Computed values

formula & symmetry & system & method & remark & result \\
\hline
monoclinic HfO2 & - & pair made of interstitial Cu and a Sc substitutional on Hf, charge -1, spin 1/2, about C1 symmetry, nucleus: Sc with 7 O at 2.11 to 2.31 Å and 1 Cu at 2.58 Å, part of the defect, 2.58 Å from the atom with the most spin & hybrid DFT (HSE06) & not checked against measurements; this charge is never the stable one; the sign means little, as η is near 1 & e²qQ/h of ⁴⁵Sc 10.5 MHz; η_Q 0.92 \\
Ge adatom on free-standing monolayer 2H-MoTe2 & - & - & r²SCAN+rVV10 & not checked against measurements & binding energy of the free neutral atom to the sheet (positive if bound) 1.33 eV \\
Si(100)-(2×1), with one H on each dimer atom & - & etch step (*Si)SiI3 → *SiI + SiI2(g) (SiI2 leaving; once the site has reacted with 2 HI), 1.18 nm² cell & RPBE//r²SCAN+rVV10 & r2SCAN+rVV10 missed its lab check on desorption; may include the relief of strain in an etched pit & reaction energy ΔE with the products at infinite separation 0.21 eV; E_des of the gaseous product -0.17 eV \\
amorphous In-Ga-Zn oxide (In:Ga:Zn = 1:1:2) & - & O atom (bonded to 3 In and 1 Zn; 3.08 Å from the defect) at an O vacancy (charge +2; the missing O was bonded to 4 In; nearest metals In at 2.3 Å, In at 2.4 Å, In at 2.4 Å, Zn at 2.8 Å and In at 3.3 Å) & HSE06 on r²SCAN geometries & such values missed their lab check; a learned potential made the glass; includes a lasting rearrangement of the glass & ¹⁷O quadrupole coupling C_Q (eQV_zz/h) 2.99 MHz \\
monoclinic ZrO2 & P21/c & Tc substitutional on Zr, charge 0, spin 3/2, about C1 symmetry, nucleus: Tc with 6 O at 1.94 to 2.16 Å, part of the defect and with the most spin & PBEsol on HSE06 geometries & transition-metal guests' couplings missed their lab check; the orbital term is left out, and may be large & ⁹⁹Tc Fermi-contact hyperfine constant -223 MHz; technetium-99 anisotropic hyperfine coupling b (A∥ = a + 2b) 8.90 MHz \\
ordered Ga0.75Al0.25P & P-43m & Ta substitutional on Ga, ordered alloy & DD-RSH-CAM & spin-orbit coupling matters here, and is left out; less sure for a partly filled d or f shell & (+2/+1) CTL above the VBM 0.47 eV; (+2/+1) CTL below the CBM 1.91 eV; (+1/0) CTL above the VBM 1.05 eV; donor ionization energy (+1/0) 1.33 eV \\
surface reaction CH2CH_ads → C2H2_ads + H_ads on C54-type TiSi2(131) terminated by both Si and Ti atoms (axis convention a < b < c) & - & - & rev-vdW-DF2 & - & C-H bond length in the transition state (breaking bond) 1.49 angstrom; absolute value of the transition-state imaginary frequency, frozen slab 934 cm^-1; Bader charge on the adsorbate in the transition state (net) -1.88 e; zero-point energy contribution to the forward activation barrier -0.13 eV \\
C & Fd-3m & Sn on C's site next to interstitial H, in its lowest form at each charge & hybrid DFT (HSE06) & the pair may not be bound & Fermi level above E_V at which the stable charge state changes between 0 and -1, for a hydrostatic volume change of -1.5% 3.805 eV; Fermi level above E_V at which the stable charge state changes between 0 and -1, for a hydrostatic volume change of +1.5% 3.767 eV; charge transition level ε(0/-1) relative to the VBM at -2% biaxial strain in the (001) plane, most favorable defect orientation 3.514 eV; charge transition level ε(0/-1) relative to the VBM at +2% biaxial strain in the (001) plane, most favorable defect orientation 3.414 eV; ε(0/-1) − E_VBM for the lowest-energy orientation under [110] uniaxial stress at -1% strain 3.685 eV; ε(0/-1) − E_VBM for the lowest-energy orientation under [110] uniaxial stress at +1% strain 3.660 eV \\
fluorinated alpha-Al2O3(0001), 15.3 F/nm² & - & ligand transfer F* + AlCl(CH3)2 → CH3* + AlFCl(CH3), which hands CH3 to a top Al atom (originally bonded to 3 O and 3 F; already with 2 CH3 in place of as many F), 1.37 nm² slab cell & RPBE//r²SCAN+rVV10 & not checked against measurements; a surface atom is also pulled from its site; other bonds change too & reaction energy from the separated reactants to the separated products 0.32 eV; energy of reaction from the isolated reactants to the adsorbed products, without desorption 0.08 eV; energy change on desorption of the gaseous product 0.24 eV \\
rearranged a-Si3N4 + F + NH system & - & one impact of a neutral 50 eV Ar atom, target at 0 K, bombarded at normal incidence, line of incidence 0.33 Å from H (1.0 Å below the surface) and 0.78 Å from N (1.8 Å below), depth zero at the highest host atom, negative on the vacuum side & r²SCAN molecular dynamics & one trajectory, not a mean; a learned potential made the glass & potential energy gain after 24 fs 14.82 eV; potential energy gain after 30.1 fs 16.32 eV; potential energy gain after 44.2 fs 24.68 eV; potential energy gain after 77.4 fs 25.68 eV; potential energy gain after 198.6 fs 22.74 eV; potential energy gain after 279.6 fs 17.41 eV \\
Ni growth on Ni(111) by thermal ALD from the amidinate Ni(Me-amd)2 and then HCHO & - & doses: 10 Pa for 2 s then 100 Pa for 10 s, with 5 s purges, Me-amd: N,N'-dimethylacetamidinate & a mean-field microkinetic model on RPBE//rev-vdW-DF2 (worse than guessing on published processes) & this model missed its lab check; the model has no sink for the precursor's carbon, so any that stays limits growth; no growth of Ni; that may be false, as this functional puts deposition too far uphill & net Ni growth per cycle at 200 °C 0.00 atoms/nm²; net Ni growth per cycle at 300 °C 0.00 atoms/nm²; net Ni growth per cycle at 400 °C 0.00 atoms/nm² \\
Ge(111), with one H on each top Ge atom & - & etch step (*Ge)3Ge(OCH3) + H2O(g) → (*Ge)2Ge(OCH3)(OH) + *GeH (H2O breaking the Ge-Ge back bond), 1.25 nm² cell & RPBE//r²SCAN+rVV10 & r2SCAN+rVV10 missed its lab check on barriers & activation energy from the adsorbed state 2.36 eV; barrier height relative to the separated reactants 2.28 eV; activation energy of the reverse reaction 1.00 eV \\
reaction TiCpCl2* → TiCpCl* + Cl* on Si-terminated TiSi(210) (axes b < c < a) & - & - & harmonic transition-state theory on RPBE//rev-vdW-DF2 & - & log₁₀ of the forward rate constant k_f (s⁻¹) at 200 °C 9.1; log₁₀ of the forward rate constant k_f (s⁻¹) at 300 °C 9.7; log₁₀ of the forward rate constant k_f (s⁻¹) at 400 °C 10.2; log10(k_rev/s⁻¹) at 300 °C, per site at unit coverages 9.9 \\
a-InGaO (In:Ga = 1:5) & - & Ga atom (bonded to 4 O; 3.86 Å from the defect) at an O vacancy holding one H (charge +1; as H on metal; the missing O was bonded to 3 Ga; nearest metals Ga at 1.5 Å, Ga at 1.9 Å, Ga at 3.4 Å, Ga at 3.6 Å and Ga at 3.6 Å) & HSE06 on r²SCAN geometries & such values missed their lab check; a learned potential made the glass; includes a lasting rearrangement of the glass & NQCC C_Q for Ga-71 23.4 MHz \\
gas-phase dissociative ionization e⁻ + BBr3(NHMe2) → BBr2(NHMe2)⁺ + Br + 2 e⁻ & - & - & ωB97M-V//ωB97X-D3(BJ) & not checked against measurements & 0 K thermochemical limit for the reaction 9.38 eV \\
NiSi & Pnma & Br trapped at a vacancy of Ni, Br next to 5 Ni and 3 Si, one Si atom moved from its own site to a site of Ni, including the vacancy's formation, Br taken from Br2 gas, removed Ni referred to the pure element & r²SCAN+rVV10 on rescaled r²SCAN geometries & not checked against measurements & dissolution energy neglecting zero-point vibrations 5.41 eV; solution energy including r2SCAN zero-point energy 5.43 eV \\
β-PbF2(111) surface & - & reaction PbH2* → Pb vacancy + PbH2(g) at a top Pb atom (originally bonded to 7 F), 1.35 nm² slab cell & rev-vdW-DF2//r²SCAN+rVV10 & not checked against measurements; a state may be metastable; may include a rearrangement of the surface; the vacancy's form may be peculiar to r2SCAN+rVV10 & desorption energy (E_des) of the etch product 1.88 eV \\
a-GaZnO (Ga:Zn = 2:1) & - & O atom (neighbours Ga at 1.88 Å (which has 4 O), Ga at 1.91 Å (4 O), Ga at 1.91 Å (4 O); 2.65 Å from the defect) at interstitial H (charge -1; as H on metal; nearest metals Zn at 1.7 Å, Zn at 1.7 Å, Ga at 2.5 Å, Ga at 3.1 Å and Ga at 3.3 Å) & r²SCAN ΔSCF & not checked against measurements; a learned potential made the glass; usually not the lowest form at this charge; includes a lasting rearrangement of the glass; without the cell's charged background, about 0.2 eV higher per unit of positive charge & O 1s core-level binding energy shift relative to the O average in the defect-free film 0.55 eV \\
fluorinated monoclinic ZrO2(-111) surface at a F coverage of 18.0 nm⁻² & - & reaction Zr(OiPr)2* + F* + iPrOH(g) → Zr(OiPr)3* + HF(g) at a top Zr atom (originally bonded to 6 F; already out on the surface, 6.4 Å from its lattice site), on a reconstructed surface, cell area 1.33 nm² & r²SCAN+rVV10 & not checked against measurements; includes a rearrangement of the surface; the surface has many rebuilt forms, and lower ones may exist; the surface is metastable, as it has a lower form & ΔE of ligand uptake 0.09 eV \\
reaction O3* → O2* + O* on Ir(211) precovered with 1.6 hfac per nm² & - & 1.82 nm² cell, hfac: hexafluoroacetylacetonate & r²SCAN+rVV10//rev-vdW-DF2 & the same calculation in rev-vdW-DF2 missed its lab check on clean surfaces' barriers; a stray imaginary mode, so a lower structure may lie near; no saddle was found on the path & height of the proposed path's energy maximum above the individually adsorbed products 3.11 eV; highest energy on the proposed pathway, relative to the vapour-phase reactant -3.90 eV \\
Al interstitial in a-MgAl2O4 & - & q = +3, mean over supercells & DD-PBE0 on r²SCAN geometries & not checked against measurements; a learned potential made the glass; a lower path may be missing & diffusion barrier for 10 Å of travel starting at the global-minimum site 3.21 eV \\
amorphous In-Ga-Zn oxide (In:Ga:Zn = 2:1:3) & - & In atom (with a share of the trapped electrons; neighbours O at 2.16, 2.19, 2.25 and 2.35 Å; nearest metal Zn at 2.81 Å; 1.76 Å from the defect) at an O vacancy (charge 0; the missing O was bonded to 2 In and 2 Zn; nearest metals Zn at 1.4 Å, In at 1.8 Å, Zn at 1.9 Å, In at 2.5 Å and In at 3.5 Å) & DFT (r2SCAN) & such values missed their lab check, which had only other elements; a learned potential made the glass & ¹¹⁵In NMR quadrupolar coupling parameter C_Q -130 MHz; asymmetry parameter η of the electric field gradient tensor 0.47 \\
α-Ga2O3 & R-3c & interstitial Au & DFT (r2SCAN) & the spin is unsure; a lower state may be missing; the guest may have taken a host atom's site & number of unpaired spins in charge state +5 0.0; number of unpaired spins in charge state +4 1; number of unpaired spins in charge state +2 1; Au site-projected magnetic moment inside the PAW augmentation sphere, defect charge +4 0.39 μ_B; Au site-projected magnetic moment inside the PAW augmentation sphere, defect charge +2 0.55 μ_B \\
CaF2 & Fm-3m & Na on Ca's site next to O on F's site, charge +2, Cs symmetry, local vibrational mode: the 2nd highest of 2 & DFT (r2SCAN) & the structure may be metastable in r2SCAN; the structure changed as it relaxed & harmonic vibrational frequency 550 cm^-1; ω_harm (72-site cell, 1 k-point) 553 cm^-1; harmonic wavenumber after ¹⁶O → ¹⁸O isotopic substitution of the defect's oxygen 533 cm^-1 \\